Relaxed structures from a DFT study of Se on As's site at the As core of the 30° Shockley partial in GaAs (F-43m)

They can include metastable forms and reference structures, such as a clean host or a free molecule. Learned potentials proposed many of the starting structures, and made any amorphous part.

The defect in the dipole's cell (As287Ga288Se, net moment 1 μB), relaxed in r2SCAN:
576
Lattice="21.4436 -19.6645 0.9696 20.3312 19.6645 -0.8532 0 0 16.0337" pbc="T T T"
As 12.497 9.412 -0.359
Ga 28.725 10.236 -0.285
As 17.199 6.132 -0.184
As 24.154 6.123 -0.152
Ga 19.52 6.942 -0.151
Ga 26.459 6.94 -0.205
As 19.493 9.396 -0.163
As 26.43 9.392 -0.208
Ga 14.836 10.218 -0.233
Ga 21.81 10.21 -0.157
As 14.856 12.677 -0.205
Ga 17.26 3.679 -0.119
Ga 24.219 3.671 -0.098
As 21.813 12.666 -0.121
Ga 17.189 13.488 -0.131
Ga 24.125 13.485 -0.148
As 24.156 15.942 -0.072
Ga 15.166 0.397 0.05
Ga 22.026 0.399 0.043
As 17.251 15.943 -0.045
Ga 19.582 16.775 -0.017
As 12.904 -0.437 0.098
Ga 26.86 -2.858 0.236
Ga 12.955 -2.895 0.277
As 29.294 -6.937 0.401
As 31.642 -3.586 0.394
Ga 10.725 -6.253 0.472
Ga 31.623 -6.066 0.495
As 10.717 -3.843 0.477
As 8.395 -6.994 0.6
Ga 6.125 -2.878 0.727
Ga 33.999 -2.807 0.862
As 6.204 -0.398 0.909
Ga 3.942 0.418 0.963
As 41.217 -0.425 1.102
Ga 38.929 0.411 1.161
As 4.219 2.875 1.198
As 34.159 -0.365 1.28
Ga 6.549 3.708 1.351
As 6.645 6.156 1.366
Ga 34.488 3.748 1.506
As 34.526 6.189 1.536
Ga 8.993 6.939 1.572
Ga 11.333 10.258 1.62
As 11.438 2.791 1.72
As 32.189 2.995 1.675
As 13.694 6.13 1.725
Ga 29.908 7 1.672
As 29.892 9.439 1.694
Ga 13.757 3.672 1.801
Ga 27.679 3.679 1.85
As 27.623 6.135 1.79
Ga 16.024 6.947 1.806
As 16.004 9.403 1.786
As 22.963 9.388 1.844
Ga 18.33 10.214 1.839
Ga 25.272 10.202 1.806
As 25.264 12.653 1.839
As 18.433 2.855 1.908
As 25.383 2.855 1.91
Ga 20.745 3.669 1.919
As 20.681 6.122 1.862
Ga 22.994 6.936 1.853
As 18.342 12.67 1.875
Ga 20.663 13.488 1.894
As 9.517 -0.612 1.956
As 23.22 -0.421 2.045
As 30.041 -0.409 1.954
Ga 25.52 0.402 2.008
As 20.712 15.944 1.978
Ga 23.03 16.775 1.958
As 16.27 -0.416 2.1
Ga 11.708 0.348 2.083
Ga 18.568 0.405 2.061
As 18.728 -16.789 2.21
Ga 21.038 -15.956 2.179
As 21.042 -3.686 2.187
Ga 16.398 -2.869 2.211
Ga 23.354 -2.872 2.19
As 21.103 -13.502 2.252
Ga 16.496 -12.667 2.312
Ga 23.42 -12.679 2.266
As 16.501 -10.218 2.333
As 23.448 -10.225 2.289
Ga 18.808 -9.403 2.29
Ga 25.772 -9.414 2.334
As 18.788 -6.952 2.271
As 25.768 -6.958 2.305
Ga 14.15 -6.149 2.346
Ga 21.099 -6.137 2.256
As 14.103 -3.696 2.291
As 28.052 -3.679 2.283
Ga 30.372 -2.821 2.32
Ga 28.092 -6.135 2.377
Ga 32.167 0.655 2.376
As 30.451 -10.253 2.485
Ga 11.875 -9.432 2.462
As 11.858 -6.991 2.487
As 32.794 -6.932 2.536
Ga 9.549 -2.97 2.463
Ga 7.234 -6.194 2.621
As 7.25 -3.753 2.684
Ga 35.137 -6.148 2.758
As 35.19 -3.691 2.844
Ga 37.546 -2.89 2.938
Ga 7.53 0.391 2.899
As 2.837 -0.421 2.971
Ga 0.551 0.418 3.031
As 37.786 -0.437 3.147
Ga 35.504 0.366 3.245
As 7.794 2.83 3.291
As 35.615 2.855 3.46
Ga 10.167 3.601 3.624
As 10.169 6.082 3.603
Ga 33.378 6.992 3.559
Ga 31.083 3.848 3.69
As 31.05 6.263 3.679
Ga 12.5 6.938 3.702
As 12.497 9.41 3.651
Ga 28.737 10.224 3.72
As 14.933 2.847 3.848
As 28.841 2.861 3.841
As 17.193 6.125 3.826
Ga 26.465 6.947 3.801
As 19.491 9.393 3.845
As 26.433 9.398 3.799
Ga 14.831 10.223 3.777
As 14.848 12.685 3.807
As 21.918 2.852 3.932
Ga 17.256 3.67 3.894
Ga 24.22 3.669 3.908
As 24.16 6.123 3.854
Ga 19.515 6.938 3.859
Ga 21.809 10.209 3.852
As 21.816 12.665 3.887
Ga 17.181 13.49 3.882
Ga 24.129 13.485 3.86
As 24.172 15.944 3.936
Ga 22.059 0.401 4.038
Ga 28.913 0.38 3.979
As 17.234 15.945 3.975
Ga 19.562 16.776 3.995
As 19.765 -0.418 4.056
As 26.628 -0.423 4.055
Ga 15.069 0.398 4.087
As 22.187 -16.784 4.172
Ga 17.576 -15.963 4.232
Ga 24.514 -15.95 4.191
As 17.575 -3.69 4.21
As 24.531 -3.693 4.218
Ga 19.875 -2.87 4.181
As 12.756 -0.44 4.185
As 17.638 -13.505 4.298
As 24.583 -13.496 4.269
Ga 19.946 -12.682 4.265
Ga 26.913 -12.684 4.341
As 19.964 -10.226 4.291
Ga 15.347 -9.409 4.348
Ga 22.279 -9.409 4.29
As 15.326 -6.961 4.334
As 22.265 -6.956 4.269
Ga 17.629 -6.141 4.276
Ga 24.585 -6.146 4.294
Ga 12.94 -2.89 4.298
Ga 26.848 -2.866 4.252
As 13.048 -10.238 4.434
As 26.952 -10.223 4.351
As 29.298 -6.932 4.408
As 31.658 -3.583 4.399
Ga 29.285 -9.403 4.462
Ga 10.683 -6.158 4.496
Ga 31.629 -6.064 4.501
As 10.648 -3.695 4.515
As 8.388 -6.995 4.606
Ga 6.159 -2.907 4.731
Ga 34.038 -2.844 4.854
As 6.341 -0.439 4.881
Ga 32.253 0.651 4.86
Ga 4.045 0.417 4.965
As 41.153 -0.423 5.127
Ga 38.864 0.415 5.201
As 4.239 2.876 5.211
As 34.375 -0.431 5.274
Ga 6.585 3.691 5.279
As 6.644 6.148 5.377
Ga 34.509 3.753 5.484
As 34.534 6.192 5.542
As 32.227 2.975 5.638
Ga 8.986 6.938 5.564
Ga 11.33 10.26 5.626
As 11.383 2.782 5.713
As 13.679 6.113 5.735
Ga 29.903 7.004 5.711
As 29.891 9.44 5.715
Ga 13.723 3.648 5.812
Ga 27.671 3.682 5.828
As 27.618 6.137 5.799
Ga 16.012 6.936 5.814
As 15.999 9.395 5.791
Ga 18.327 10.207 5.846
Ga 25.271 10.196 5.815
As 30.241 -0.351 5.948
As 18.442 2.855 5.915
As 25.376 2.854 5.919
Ga 20.752 3.67 5.926
As 20.684 6.122 5.868
Ga 22.996 6.934 5.858
As 22.962 9.386 5.851
As 25.259 12.645 5.851
As 18.342 12.663 5.88
Ga 20.662 13.484 5.898
Ga 18.603 0.406 6.04
Ga 25.484 0.401 6.045
As 20.71 15.941 5.978
Ga 23.025 16.776 5.956
As 16.316 -0.424 6.058
As 23.195 -0.425 6.07
As 18.716 -16.787 6.221
Ga 21.032 -15.955 6.188
As 21.04 -3.688 6.2
Ga 16.415 -2.877 6.208
Ga 23.351 -2.875 6.202
Ga 11.62 0.368 6.24
As 21.1 -13.5 6.261
Ga 16.502 -12.666 6.317
Ga 23.418 -12.675 6.274
As 16.503 -10.217 6.344
As 23.449 -10.22 6.298
Ga 18.81 -9.404 6.301
Ga 25.775 -9.407 6.345
As 18.788 -6.953 6.284
As 25.776 -6.949 6.314
Ga 14.165 -6.166 6.344
Ga 21.098 -6.139 6.267
As 14.125 -3.715 6.28
As 28.074 -3.659 6.288
Ga 30.4 -2.783 6.318
Ga 11.881 -9.454 6.445
As 11.873 -7.018 6.443
Ga 28.103 -6.119 6.384
As 30.451 -10.253 6.492
As 32.79 -6.93 6.547
Ga 7.231 -6.217 6.635
Ga 9.528 -3.018 6.619
As 7.226 -3.777 6.719
Ga 35.131 -6.145 6.777
As 35.173 -3.687 6.879
As 2.84 -0.419 6.933
Ga 37.524 -2.877 6.958
Ga 0.559 0.421 7.004
Ga 7.339 0.424 6.968
As 9.512 -0.622 7.242
As 37.701 -0.417 7.2
Ga 35.406 0.445 7.333
As 7.756 2.848 7.296
As 35.598 2.902 7.481
Ga 10.149 3.602 7.631
As 10.156 6.083 7.604
Ga 33.374 6.987 7.568
Ga 31.084 3.728 7.676
As 31.07 6.179 7.679
Ga 12.491 6.936 7.707
As 12.495 9.409 7.656
Ga 28.726 10.223 7.732
As 14.949 2.85 7.848
As 28.813 2.884 7.84
As 17.198 6.132 7.833
Ga 26.459 6.936 7.812
As 26.428 9.387 7.808
Ga 14.831 10.216 7.784
As 14.854 12.676 7.812
Ga 28.998 0.44 7.913
As 21.916 2.85 7.944
Ga 17.263 3.68 7.897
Ga 24.22 3.67 7.918
As 24.153 6.121 7.865
Ga 19.519 6.941 7.865
As 19.49 9.394 7.854
Ga 21.807 10.206 7.86
As 21.806 12.661 7.896
Ga 17.186 13.487 7.886
Ga 24.117 13.475 7.868
As 24.136 15.93 7.943
As 26.698 -0.411 8.033
As 17.245 15.942 7.972
Ga 19.574 16.775 7.999
As 12.969 -0.46 8.129
As 19.738 -0.418 8.075
Ga 15.216 0.409 8.059
Ga 22.035 0.398 8.059
As 22.185 -16.783 8.176
Ga 17.576 -15.957 8.246
Ga 24.512 -15.951 8.186
As 17.568 -3.69 8.223
As 24.541 -3.687 8.225
Ga 19.87 -2.869 8.192
As 17.637 -13.5 8.31
As 24.583 -13.497 8.273
Ga 19.946 -12.68 8.275
Ga 26.915 -12.689 8.342
As 19.967 -10.225 8.301
Ga 22.282 -9.407 8.3
As 15.319 -6.965 8.348
As 22.271 -6.954 8.278
Ga 17.623 -6.142 8.287
Ga 24.591 -6.141 8.302
Ga 12.989 -2.923 8.296
Ga 26.859 -2.858 8.253
As 13.033 -10.232 8.447
As 26.95 -10.227 8.361
Ga 15.339 -9.415 8.359
As 29.294 -6.932 8.418
As 31.642 -3.584 8.411
Ga 29.282 -9.404 8.468
Ga 10.734 -6.31 8.486
Ga 31.623 -6.064 8.512
As 10.758 -3.9 8.49
As 8.395 -7.009 8.615
Ga 6.102 -2.908 8.74
Ga 33.999 -2.805 8.878
As 6.134 -0.432 8.895
Ga 3.895 0.439 8.988
As 41.2 -0.425 9.12
Ga 38.917 0.413 9.179
As 4.215 2.883 9.223
As 34.161 -0.364 9.297
Ga 6.575 3.684 9.287
As 6.637 6.142 9.389
Ga 34.488 3.747 9.525
As 34.526 6.188 9.556
Ga 8.981 6.938 9.566
Ga 11.33 10.258 9.633
As 11.428 2.809 9.696
As 32.189 2.995 9.693
As 13.693 6.131 9.736
Ga 29.909 6.996 9.69
As 29.893 9.435 9.713
As 9.59 -0.63 9.782
Ga 13.748 3.674 9.812
As 27.623 6.134 9.808
Ga 16.022 6.947 9.821
As 16.003 9.403 9.801
Ga 25.274 10.201 9.822
As 18.437 2.857 9.924
As 25.383 2.855 9.927
Ga 20.748 3.671 9.935
Ga 27.68 3.678 9.867
As 20.683 6.123 9.878
Ga 22.996 6.936 9.87
As 22.964 9.389 9.86
Ga 18.329 10.213 9.855
As 18.339 12.668 9.892
As 25.266 12.653 9.853
Ga 20.659 13.484 9.911
As 30.041 -0.409 9.972
Ga 25.52 0.402 10.026
As 20.703 15.94 9.994
Ga 23.018 16.768 9.973
As 16.3 -0.418 10.109
As 23.221 -0.421 10.065
Ga 11.777 0.391 10.062
Ga 18.59 0.407 10.075
As 18.723 -16.788 10.227
Ga 21.033 -15.955 10.193
As 21.044 -3.686 10.207
Ga 16.415 -2.872 10.226
Ga 23.356 -2.872 10.208
As 21.102 -13.501 10.27
Ga 16.497 -12.669 10.33
Ga 23.42 -12.68 10.279
As 23.447 -10.226 10.308
Ga 18.809 -9.405 10.308
As 18.79 -6.953 10.291
As 25.767 -6.959 10.326
Ga 21.1 -6.138 10.274
As 14.125 -3.711 10.311
As 28.051 -3.679 10.301
Ga 30.371 -2.821 10.338
As 16.502 -10.22 10.353
Ga 25.772 -9.416 10.354
Ga 14.162 -6.163 10.362
Ga 28.092 -6.134 10.396
Ga 9.565 -3.019 10.425
Ga 32.168 0.655 10.394
As 30.449 -10.253 10.499
Ga 11.881 -9.449 10.48
As 11.87 -7.011 10.505
As 32.793 -6.932 10.552
Ga 7.239 -6.202 10.635
As 7.254 -3.757 10.689
Ga 35.135 -6.148 10.774
Ga 7.504 0.393 10.77
As 35.188 -3.691 10.861
Ga 37.544 -2.89 10.956
As 2.803 -0.429 10.983
Ga 0.526 0.419 11.05
As 37.783 -0.437 11.168
Ga 35.502 0.366 11.265
As 7.813 2.814 11.279
As 35.614 2.855 11.48
Ga 10.182 3.608 11.62
As 10.169 6.084 11.6
Ga 33.378 6.992 11.58
Ga 31.083 3.848 11.708
As 31.05 6.263 11.698
Ga 12.503 6.939 11.713
As 12.497 9.411 11.664
Ga 28.738 10.228 11.738
As 17.195 6.128 11.841
Ga 26.466 6.949 11.818
As 26.434 9.4 11.816
Ga 14.831 10.224 11.793
As 14.848 12.685 11.823
As 14.935 2.854 11.857
As 21.918 2.853 11.95
As 28.841 2.861 11.859
Ga 17.258 3.675 11.909
Ga 24.22 3.671 11.925
As 24.161 6.125 11.872
Ga 19.517 6.94 11.875
As 19.493 9.395 11.861
Ga 21.811 10.21 11.868
As 21.817 12.666 11.902
Ga 17.181 13.489 11.9
Ga 24.131 13.484 11.875
As 24.174 15.943 11.945
Ga 28.912 0.381 11.997
As 17.233 15.944 11.993
Ga 19.562 16.774 12.015
As 12.794 -0.439 12.146
As 19.765 -0.417 12.08
As 26.627 -0.422 12.074
Ga 15.095 0.406 12.079
Ga 22.059 0.402 12.059
As 22.173 -16.784 12.191
Ga 24.498 -15.95 12.193
As 17.576 -3.689 12.233
As 24.531 -3.693 12.237
Ga 19.877 -2.868 12.2
Ga 17.574 -15.963 12.25
As 17.637 -13.505 12.317
As 24.579 -13.498 12.287
Ga 19.945 -12.682 12.282
As 19.963 -10.226 12.31
Ga 22.278 -9.408 12.307
As 22.265 -6.955 12.288
Ga 17.629 -6.14 12.295
Ga 24.585 -6.145 12.313
Ga 12.947 -2.893 12.3
Ga 26.848 -2.866 12.27
Ga 26.913 -12.694 12.35
As 26.951 -10.231 12.373
Ga 15.347 -9.409 12.368
As 15.327 -6.962 12.357
As 29.297 -6.935 12.426
As 31.658 -3.584 12.417
As 13.048 -10.237 12.459
Ga 29.284 -9.408 12.477
Ga 10.686 -6.154 12.495
Ga 31.628 -6.066 12.518
As 10.652 -3.688 12.498
As 8.391 -6.99 12.624
Ga 6.162 -2.912 12.74
As 6.358 -0.436 12.81
Ga 34.038 -2.845 12.872
Ga 4.046 0.399 12.945
Ga 32.252 0.65 12.878
As 41.149 -0.425 13.152
Ga 38.861 0.414 13.224
As 4.215 2.858 13.223
Ga 6.536 3.677 13.204
As 34.374 -0.432 13.294
As 6.651 6.125 13.396
Ga 34.509 3.753 13.503
As 34.534 6.193 13.562
Ga 8.994 6.928 13.565
Ga 11.33 10.256 13.641
As 11.401 2.794 13.701
As 32.227 2.975 13.656
As 13.688 6.123 13.748
Ga 29.903 7.009 13.728
As 29.89 9.446 13.734
Ga 13.74 3.662 13.829
Ga 27.671 3.684 13.845
As 27.618 6.14 13.817
Ga 16.02 6.943 13.83
As 16.003 9.4 13.807
Ga 25.274 10.203 13.832
As 18.439 2.857 13.932
As 25.376 2.855 13.936
Ga 20.75 3.671 13.943
As 20.685 6.124 13.885
Ga 22.997 6.936 13.875
As 22.964 9.389 13.868
Ga 18.331 10.211 13.863
As 18.345 12.666 13.897
As 25.264 12.654 13.867
Ga 20.666 13.486 13.915
As 30.241 -0.352 13.966
As 20.718 15.942 13.994
Ga 23.037 16.773 13.973
As 16.296 -0.418 14.08
As 23.193 -0.423 14.091
Ga 11.613 0.368 14.143
Ga 18.588 0.407 14.06
Ga 25.482 0.402 14.064
As 18.713 -16.787 14.24
Ga 21.027 -15.955 14.207
As 21.038 -3.686 14.22
Ga 16.403 -2.871 14.223
Ga 23.349 -2.873 14.22
As 21.097 -13.5 14.28
Ga 16.501 -12.664 14.336
Ga 23.414 -12.673 14.288
As 23.448 -10.22 14.315
Ga 18.809 -9.402 14.319
As 18.786 -6.951 14.304
As 25.775 -6.95 14.331
Ga 21.096 -6.138 14.285
As 14.111 -3.702 14.301
As 28.075 -3.66 14.305
Ga 30.4 -2.784 14.336
As 16.502 -10.216 14.365
Ga 25.774 -9.407 14.361
Ga 14.157 -6.153 14.36
Ga 28.103 -6.121 14.401
As 30.45 -10.262 14.508
Ga 11.876 -9.434 14.464
As 11.862 -6.993 14.463
As 32.789 -6.934 14.563
Ga 9.532 -2.956 14.586
Ga 7.235 -6.198 14.654
As 7.239 -3.755 14.73
Ga 35.13 -6.147 14.794
As 35.173 -3.689 14.896
As 2.868 -0.423 14.941
Ga 7.384 0.297 14.925
Ga 37.525 -2.879 14.976
Ga 0.579 0.416 15.017
As 9.592 -0.582 15.089
As 37.701 -0.419 15.221
Se 7.766 2.842 15.308
Ga 35.407 0.444 15.352
As 35.598 2.901 15.499
As 10.159 6.1 15.625
Ga 33.371 6.995 15.585
Ga 10.309 3.644 15.678
Ga 31.084 3.73 15.693
As 31.069 6.182 15.695
Ga 12.51 6.942 15.727
Ga 28.998 0.441 15.929
As 14.946 2.847 15.866
As 28.813 2.885 15.857
As 26.699 -0.41 16.049
As 21.914 2.851 15.961
As 19.725 -0.416 16.095
As 22.189 -16.786 16.193
Ga 24.51 -15.946 16.206
As 17.557 -3.684 16.241
As 24.541 -3.686 16.241
Ga 19.862 -2.867 16.209
Ga 17.576 -15.958 16.265
As 17.637 -13.501 16.328
As 24.58 -13.495 16.288
Ga 19.945 -12.68 16.293
As 19.967 -10.225 16.318
Ga 22.281 -9.406 16.317
As 22.271 -6.953 16.295
Ga 17.615 -6.137 16.305
Ga 24.59 -6.14 16.318
Ga 26.91 -12.693 16.353
As 26.952 -10.231 16.375
Ga 15.335 -9.407 16.376
As 15.31 -6.956 16.366
As 13.029 -10.221 16.464
Ga 29.284 -9.409 16.484
